Simulation summary

crystal & system & functional & remark & result \\
\hline
Ni 6-mer on Si(111) with a complete CH$_3$ termination of one CH$_3$ on every top Si atom & most favorable adsorption geometry found, cluster unreacted with the surface & r²SCAN+rVV10 & this method missed its lab check; an atom lies within the surface; may include a change of the surface itself; includes the cost of raising sunken adatoms to the surface; a larger cell may hold a lower, longer shape; rests on an intact structure that is metastable against reacting with the surface; the flat form isn't level & binding energy per atom against isolated adatoms (positive if bound) -0.19 eV; energy to detach one atom as an isolated adatom -1.17 eV \\
Ru_2 on NH-terminated TiN(111), NH filling every site of the next N layer & most favorable adsorption geometry found, cluster unreacted with the surface & PBEsol & the same calculation in r2SCAN+rVV10 missed its lab check; rests on an intact structure that is metastable against reacting with the surface; an idealized termination & binding energy per atom against isolated adatoms (positive if bound) -0.56 eV; energy to detach one atom as an isolated adatom -1.11 eV; energy per atom relative to the bulk metal 3.87 eV; binding energy per atom against free atoms (positive if bound) 3.89 eV \\
Ni_3 cluster on α-cristobalite SiO$_2$(101) with 4.9 single silanols per nm² & most favorable adsorption geometry found, cluster unreacted with the surface & PBEsol & the same calculation in r2SCAN+rVV10 missed its lab check; rests on an intact structure that is metastable against reacting with the surface; the flat form isn't level & binding energy per atom against isolated adatoms (positive if bound) 0.69 eV; energy per atom relative to the bulk metal 2.75 eV; binding energy per atom against free atoms (positive if bound) 2.71 eV \\